{"formula": "CsSb4O6Cl", "sg": "P6/mmm", "xc": "r²SCAN+rVV10", "in-plane electron effective mass m*_ab [mₑ]": 0.70, "electron mass parallel to the c-axis [mₑ]": 2.8}
{"formula": "CuMg2V2O8", "sg": "P2_1/c", "xc": "r2SCAN", "electron effective mass along [010] [mₑ]": 2.6, "conduction-band effective mass at 26° from the c axis [mₑ]": 5.2, "m_e* at 26° from the (100) plane normal [mₑ]": 24}
{"formula": "alpha-C2SH (Ca2SiO3(OH)2)", "xc": "r2SCAN", "number of electrons in occupied 1s states per H atom": 0.3, "barycentre of the filled part of the H 1s band referenced to the valence band edge E_v [eV]": -5.37, "number of electrons in occupied 3p states per Si atom": 0.9, "barycentre of the filled part of the Si 3p band referenced to the valence band edge E_v [eV]": -3.33, "number of electrons in occupied 2p states per O atom": 5.2, "barycentre of the filled part of the O 2p band referenced to the valence band edge E_v [eV]": -1.93}
{"formula": "NiRh4Al3", "sg": "P4/mmm", "xc": "r2SCAN", "unscreened plasma frequency [eV]": 3.90, "root-mean-square Fermi velocity [×10⁵ m/s]": 5.85, "bulk resistivity × electron mean free path [×10⁻¹⁶ Ω m²]": 21.7, "smallest principal plasma frequency [eV]": 3.46, "largest principal value of ω_p [eV]": 4.11, "resistivity–mean free path product along the best axis [×10⁻¹⁶ Ω m²]": 18.3}
{"formula": "Tl2ZrCl5F", "sg": "I4mm", "xc": "r²SCAN+rVV10", "ΔE_f [eV per atom]": -2.0}
{"formula": "Sr2CaPt2", "sg": "P4/mbm", "xc": "r2SCAN", "average interband ε₂ between 800 and 2500 nm": 28}
{"formula": "CaYCr2O8", "sg": "F222", "xc": "r²SCAN+U", "ΔE_f [eV per atom]": -2.6}
{"formula": "gamma2-Mn5Al8", "sg": "R3m", "xc": "r2SCAN", "remark": "metallic, and in good metals electrons carry most of the heat", "bulk-to-shear modulus ratio": 1.40, "longitudinal speed of sound [km s⁻¹]": 6.26, "transverse acoustic velocity [km s⁻¹]": 3.79, "mean sound speed [km s⁻¹]": 4.19, "T_Debye [K]": 512, "κ_min [W m-1 K-1]": 1.3}
{"formula": "Li2BaMg2Si2", "sg": "R-3m", "xc": "r2SCAN", "mean Bader charge on lithium atoms [e]": 0.84, "mean Bader charge on barium atoms [e]": 1.23, "mean Bader charge on magnesium atoms [e]": 1.48, "mean Bader charge on silicon atoms [e]": -2.94}
{"formula": "C14H14CoN2O8", "sg": "P-1", "xc": "HSE06", "computed electronic band gap [eV]": 2.5}
{"formula": "Ba2AuIn7", "sg": "P-4m2", "xc": "r2SCAN", "closest In–In contact distance [angstrom]": 2.86, "nearest-neighbour Au–In distance [angstrom]": 2.87, "nearest-neighbour Ba–In distance [angstrom]": 3.77}
{"formula": "Pd4AgGa", "sg": "Cmmm", "xc": "r2SCAN", "number of electrons in occupied 4d states per Pd atom": 9.4, "Pd 4d-band center vs. E_F (occupied states) [eV]": -2.50, "number of electrons in occupied 4d states per Ag atom": 9.8, "Ag 4d-band center vs. E_F (occupied states) [eV]": -4.74, "number of electrons in occupied 4s states per Ga atom": 1.2, "Ga 4s-band center vs. E_F (occupied states) [eV]": -6.87}
{"formula": "Sc2CuSb", "sg": "Amm2", "xc": "r2SCAN", "CIELAB lightness L*": 72, "redness (a*)": -4, "b* value": -1, "C* (CIELAB color)": 4}
{"formula": "NbIrGa", "sg": "P-6m2", "xc": "r2SCAN", "mean Bader charge on niobium atoms [e]": 1.25, "mean Bader charge on iridium atoms [e]": -1.35, "mean Bader charge on gallium atoms [e]": 0.09}
{"formula": "PbZn4SiTeO10", "sg": "Pnma", "xc": "r2SCAN", "ΔE_f [eV per atom]": -1.8}
{"formula": "BiPoI", "sg": "P3m1", "xc": "r²SCAN+rVV10", "barycentre of the filled part of the I 5p band referenced to the valence band edge E_v [eV]": -2.23}